DFT results

Q: What does DFT-r2SCAN give for ScIn2BN4 (No. 156)?
A: The lowest optical-branch frequency at the BZ center (negative for an imaginary mode) is -333.6 cm⁻¹.

Task: estimate the PET-MAD-S 1.6 (machine-learned potential) result for Si3P4 (No. 159).
Answer: lowest optical-branch frequency at the BZ center (negative for an imaginary mode) 62.26 cm⁻¹

Task: estimate the PET-OMat-S (machine-learned potential) result for zinc silicon nitride (No. 160).
Answer: lowest optical-branch frequency at the BZ center (negative for an imaginary mode) 175.5 cm⁻¹

Task: estimate the DFT-r2SCAN result for potassium tetrachloropalladate(II) (No. 123).
Answer: lowest optical-branch frequency at the BZ center (negative for an imaginary mode) 88.79 cm⁻¹

Task: estimate the SevenNet-l3i5 (machine-learned potential) result for Zn2TeSe (P-6m2).
Answer: lowest optical-branch frequency at the BZ center (negative for an imaginary mode) -62.61 cm⁻¹

Task: estimate the PET-OMat-S (machine-learned potential) result for a sheet of W2SeTe3.
Answer: lowest optical-branch frequency at the BZ center (negative for an imaginary mode) 72.03 cm⁻¹

Q: What does DFT (LDA) give for ordered Sc0.5In0.25Al0.25N (No. 10)?
A: The lowest optical-branch frequency at the BZ center (negative for an imaginary mode) is 151.2 cm⁻¹, the one-third of the trace of the high-frequency dielectric tensor is 8.434 and the isotropically averaged refractive index n(λ → ∞) is 2.904.

Q: What does PET-MAD-S 1.6 (machine-learned potential) give for InGa3Al2Sb6 (No. 8)?
A: The lowest optical-branch frequency at the BZ center (negative for an imaginary mode) is 37.14 cm⁻¹.

Q: What does MACE-MPA-0+D3(BJ) (machine-learned potential) give for Ca3SiSe (No. 74) (-1% biaxial strain in the (001) plane)?
A: The lowest optical-branch frequency at the BZ center (negative for an imaginary mode) is -55.19 cm⁻¹.

Q: What does PET-OMAD-S (machine-learned potential) give for a sheet of In3GaSe3S?
A: The lowest optical-branch frequency at the BZ center (negative for an imaginary mode) is 36.33 cm⁻¹.

Task: estimate the rVV10 result for MoAsBr (No. 187).
Answer: lowest optical-branch frequency at the BZ center (negative for an imaginary mode) 22.37 cm⁻¹

Task: estimate the MACE-MPA-0 (machine-learned potential) result for BaSrZr2O6 (I-42m).
Answer: lowest optical-branch frequency at the BZ center (negative for an imaginary mode) -61.24 cm⁻¹

Q: What does PET-OMat-S (machine-learned potential) give for Ti3MoSi4 (No. 47) (-2.25% biaxial strain in the (010) plane)?
A: The lowest optical-branch frequency at the BZ center (negative for an imaginary mode) is -61.82 cm⁻¹.

Q: What does GFN1-xTB (tight binding) give for Ga6Al2NP7 (No. 6)?
A: The lowest optical-branch frequency at the BZ center (negative for an imaginary mode) is 71.17 cm⁻¹.

Task: estimate the DFT-PBEsol result for KCuTiN2 (No. 115) (+1% biaxial strain in the (001) plane, other dimensions held).
Answer: lowest optical-branch frequency at the BZ center (negative for an imaginary mode) 87.87 cm⁻¹

Task: estimate the DFT-r2SCAN result for half-Heusler HfCoBi (F-43m).
Answer: lowest optical-branch frequency at the BZ center (negative for an imaginary mode) 149.8 cm⁻¹